Computed values

Within r2SCAN+rVV10, InSnSb in P3m1, #156 is found to have an E_form of -0.02 eV atom⁻¹.